First-principles data

Formula	System	Theory	Result
exchange reaction WO₂Cl₂(g) + SiH₃N(CH₃)₂(g) → WO₂(N(CH₃)₂)Cl(g) + SiH₃Cl(g)	-	ωB97X-D3(BJ)	W-N distance (new bond in the first product) 1.91 Å; W-N Mayer bond order (new bond in the first product) 1.19; Hirshfeld charge on the W in the first product 0.77 e; Si-Cl distance (new bond in the second product) 2.05 Å; Si-Cl Mayer bond order (new bond in the second product) 1.13; Hirshfeld charge on the Si in the second product 0.34 e
gaseous W(N2)⁺	sextet, cation of: (dinitrogen)tungsten	ωB97X-D3(BJ)	W-N distance (center to ligand) 2.074 Å
the gas-phase protolysis WF6 + (CH3)2NNH2 → W(CH3N(CH3)NH)F5 + HF	-	ωB97X-D3(BJ)	W-N distance (new bond in the first product) 1.96 Å; W-N Mayer bond order (new bond in the first product) 1.63; Hirshfeld charge on the W in the first product 0.83 e; H-F distance (new bond in the second product) 0.93 Å; H-F Mayer bond order (new bond in the second product) 0.97
gaseous W(NtBu)2(OtBu)2	-	PBE0-D3(BJ)	W-N distance (centre to ligand) 1.749 Å; W-O distance (centre to ligand) 1.881 Å; intrinsic atomic orbital charge on the central W 1.63 e; Bader charge on the central W 2.71 e
gas-phase reaction WF6 + SiH3NHSiH3 → W(N(SiH3)2)F5 + HF	second reactant: a molecular model of an imide bridge; surface modeled: silicon nitride	ωB97X-D3(BJ)	W-N distance (new bond in the first product) 1.91 Å; W-N Mayer bond order (new bond in the first product) 1.27; Hirshfeld charge on the W in the first product 0.93 e; H-F distance (new bond in the second product) 0.93 Å; H-F Mayer bond order (new bond in the second product) 0.97
gaseous W(NMe2)⁺	quintet, cation of: (dimethylamido)tungsten	ωB97X-D3(BJ)	W-N distance 1.849 Å
gaseous W(NH3)⁺	sextet, cation of: amminetungsten	ωB97X-D3(BJ)	W-N distance 2.170 Å
gaseous W(NtBu)⁻	quartet, anion of: (tert-butylimido)tungsten	ωB97X-D3(BJ)	W-N distance 1.762 Å